When monoclinic Hf₂ThO₆ (space group C2/m) is calculated with rVV10 (remark: doubtful: it includes the strain energy of another functional's geometry), the enthalpy of formation is -3.84 eV atom⁻¹. In the lab, KCl (Fm-3m) shows a formation enthalpy of -2.262 eV/atom (298 K). When cubic potassium chloride (KCl) (space group F4̄3m) is calculated with PBEsol+D3, the enthalpy of formation is -1.95 eV atom⁻¹. When monoclinic Ni₃IrSi₄ (space group Pm) is calculated with PBEsol (remark: doubtful: it includes the strain energy of another functional's geometry), the enthalpy of formation is -0.61 eV atom⁻¹. We ran PBE+D3(BJ) on orthorhombic Ti₃SnN₄Cl₄ (space group Cmm2) and found that its enthalpy of formation is -1.24 eV atom⁻¹.